Calculated properties

The reaction O-H* + HfCp(NMe2)3 → O-Hf(C5H5)(NMe2)2* + HNMe2 (HfCp(NMe2)3 = (cyclopentadienyl)tris(dimethylamido)hafnium) at a full inhibitor layer of octylphosphonic acid (bound by OctPO3H2 + OH* → PC8H18O3* + H2O; 4.1 per nm²), less one molecule per cell, on a-SiO2 with an OH site density of 4.1 sites/nm² (1.45 nm² of surface per supercell) was studied in rev-vdW-DF2//r2SCAN+rVV10 (remark: not checked against measurements; one patch of a glass that a learned potential made; the reference layer relaxed to a lower form; the slab has a lower form), where its reaction energy (from the separated reactants to the adsorbed products) equals 0.79 eV and its reaction energy (from the separated reactants to the separated products) equals 0.10 eV.

SiCl4 adsorbed on a-HfO2 with an OH site density of 6.7 sites/nm² (1.19 nm² of surface per supercell) was studied in transition-state theory on r2SCAN+rVV10 (remark: not checked against measurements; one patch of a glass that a learned potential made), where its Arrhenius activation energy of molecular desorption (250 °C) equals 1.36 eV, its log10 of the prefactor of molecular desorption in s⁻¹ (250 °C) equals 18.2, its log10 of the rate constant of molecular desorption in s⁻¹ (150 °C) equals 1.9, its log10 of the rate constant of molecular desorption in s⁻¹ (250 °C) equals 5.1, its log10 of the rate constant of molecular desorption in s⁻¹ (350 °C) equals 7.2 and its log10 of the rate constant of molecular desorption in s⁻¹ (450 °C) equals 8.7.